When Al1 In4 P4 Sb1 (Imm2) is calculated with WC (remark: doubtful: the gap is so narrow that the bands may be inverted), the hole conductivity effective mass (directional harmonic mean) is 0.095 mₑ. When Mg2 O7 Ta2 (C2/m) (-1.5% uniaxial strain along [100]) is calculated with PBEsol, the hole conductivity effective mass (directional harmonic mean) is 1.616 mₑ, the median optical transition energy is 8.398 eV, the elastic strain energy is 1.455 meV atom⁻¹ and the tension-positive uniaxial stress is -2.267 GPa. When Li1 Lu1 S2 (R3̄m) (-3% biaxial strain in the (0001) plane) is calculated with r2SCAN, the hole conductivity effective mass (directional harmonic mean) is 0.534 mₑ, the elastic strain energy is 17.52 meV atom⁻¹ and the average in-plane stress (σxx + σyy)/2 (tensile > 0) is -5.046 GPa. When B2GaAl2N5 (I-4m2) is calculated with r2SCAN, the hole conductivity effective mass (directional harmonic mean) is 1.004 mₑ. We ran r2SCAN on Ca1 O3 Se1 (P2₁/c) (-0.75% biaxial strain in the (010) plane) (remark: doubtful) and found that its hole conductivity effective mass (directional harmonic mean) is 3.687 mₑ. We ran r2SCAN on ZnPb4Se4Te (I4mm) (remark: doubtful) and found that its hole conductivity effective mass (directional harmonic mean) is 0.319 mₑ. When Br5 Cl1 Hf1 K2 (I4mm) is calculated with PBEsol (remark: doubtful), the hole conductivity effective mass (directional harmonic mean) is 1.002 mₑ. When Rb2NiBrCl2I (Amm2) (on the lattice of Rb2PdBrCl2I) is calculated with r2SCAN (remark: doubtful), the hole conductivity effective mass (directional harmonic mean) is 7.569 mₑ. When Al4 As1 P1 Sb2 (Cm) (-3% uniaxial strain along [001]) is calculated with mBJ, the hole conductivity effective mass (directional harmonic mean) is 0.296 mₑ. When C₁₈H₈N₄O₂ (C2/m) (at 2 GPa) is calculated with rVV10, the hole conductivity effective mass (directional harmonic mean) is 1.697 mₑ. When Ge2 N3 P1 (P2₁) is calculated with r2SCAN, the hole conductivity effective mass (directional harmonic mean) is 0.565 mₑ and the median optical transition energy is 4.921 eV. We ran r2SCAN on Br2 Cl1 Cs2 Hg2 I3 (Pm) (-0.8% uniaxial strain along [001]) (remark: doubtful) and found that its hole conductivity effective mass (directional harmonic mean) is 1.924 mₑ. We ran HSE06 on SrCaTiO4 (Cmcm) (on the lattice of SrCaGeO4) (remark: doubtful) and found that its hole conductivity effective mass (directional harmonic mean) is 1.328 mₑ. When Al3 As1 In2 P4 (R3m) (-0.8% biaxial strain in the (0001) plane) is calculated with r2SCAN, the hole conductivity effective mass (directional harmonic mean) is 0.298 mₑ, the elastic strain energy is 1.557 meV atom⁻¹ and the average in-plane stress (σxx + σyy)/2 (tensile > 0) is -1.371 GPa. When F5 Mn1 Sc1 (C2/c) is calculated with HISS (remark: doubtful), the hole conductivity effective mass (directional harmonic mean) is 2.247 mₑ. When N1 O2 Y1 Zr1 (I2₁2₁2₁) is calculated with SCAN+rVV10, the hole conductivity effective mass (directional harmonic mean) is 1.042 mₑ. We ran WC on Hf2 O8 Pb2 Zr1 (C2/m) (at 5 GPa) and found that its hole conductivity effective mass (directional harmonic mean) is 0.733 mₑ. When R-Nb₂O₅ (+2% biaxial strain in the (010) plane, other dimensions held) is calculated with PBEsol, the hole conductivity effective mass (directional harmonic mean) is 2.011 mₑ, the elastic strain energy is 10.76 meV atom⁻¹ and the average in-plane stress (σxx + σyy)/2 (tensile > 0) is 6.233 GPa. We ran rev-vdW-DF2 on Ga1 In1 S3 (Cmc2₁) (+2.4% biaxial strain in the (010) plane, other dimensions held) and found that its hole conductivity effective mass (directional harmonic mean) is 0.826 mₑ, its elastic strain energy is 10.00 meV atom⁻¹ and its average in-plane stress (σxx + σyy)/2 (tensile > 0) is 2.974 GPa. When Br4 Nb1 O1 Tl1 (C2) (-0.8% biaxial strain in the (010) plane) is calculated with rev-vdW-DF2, the hole conductivity effective mass (directional harmonic mean) is 0.574 mₑ, the elastic strain energy is 0.536 meV atom⁻¹ and the average in-plane stress (σxx + σyy)/2 (tensile > 0) is -0.317 GPa. When Br6 K2 Pb1 (I4/m) is calculated with HSEsol (remark: doubtful), the hole conductivity effective mass (directional harmonic mean) is 1.732 mₑ. We ran rVV10 on C2H10N2O5 (P21212) and found that its hole conductivity effective mass (directional harmonic mean) is 4.368 mₑ. When Cl6 Cu1 In1 Ti1 (P312) is calculated with TASK (remark: doubtful: the gap is so narrow that the bands may be inverted), the hole conductivity effective mass (directional harmonic mean) is 1.048 mₑ. We ran rVV10 on C₆H₁₆B₂Cl₄N₂ (P1̄) (+1.5% biaxial strain in the (001) plane) (remark: doubtful) and found that its hole conductivity effective mass (directional harmonic mean) is 3.611 mₑ. When C₉H₉ClN₂O₂ (P1̄) (+0.8% biaxial strain in the (001) plane) is calculated with rVV10, the hole conductivity effective mass (directional harmonic mean) is 2.818 mₑ, the elastic strain energy is 0.067 meV atom⁻¹ and the average in-plane stress (σxx + σyy)/2 (tensile > 0) is 0.155 GPa. When Mo1 Se4 Te2 W2 (P3m1) (+1.5% biaxial strain in the (0001) plane) is calculated with HSE06+D3 (remark: doubtful), the hole conductivity effective mass (directional harmonic mean) is 0.942 mₑ. When ordered Si₁.₅Ge₀.₅C (Cmc2₁) (+1% uniaxial strain along [100], other dimensions held) is calculated with GLLB-SC, the hole conductivity effective mass (directional harmonic mean) is 0.750 mₑ. We ran MS-B86bl on Be1 Se4 Zn3 (P4̄3m) (+3% uniaxial strain along [001]) and found that its hole conductivity effective mass (directional harmonic mean) is 0.339 mₑ, its elastic strain energy is 5.052 meV atom⁻¹ and its tension-positive uniaxial stress is 2.093 GPa. We ran HLE16 on Ga6P4SbAs (C222) and found that its hole conductivity effective mass (directional harmonic mean) is 0.211 mₑ. When CsMgIrCl6 (P312) is calculated with SCAN+rVV10 (remark: doubtful), the hole conductivity effective mass (directional harmonic mean) is 3.383 mₑ. We ran r2SCAN on Fe1 Mg3 O4 (Cmmm) (remark: not the ground state) and found that its hole conductivity effective mass (directional harmonic mean) is 5.048 mₑ and its maximum local spin moment is 3.510 Bohr magnetons. We ran vdW-DF3-opt2 on Xe (P6₃/mmc) and found that its hole conductivity effective mass (directional harmonic mean) is 1.409 mₑ, its Hill-averaged shear modulus GH is 2.48 GPa, its Young's modulus (Voigt–Reuss–Hill average) is 6.22 GPa, its elastic stiffness coefficient c11 is 7.67 GPa and its elastic stiffness coefficient c12 is 3.02 GPa.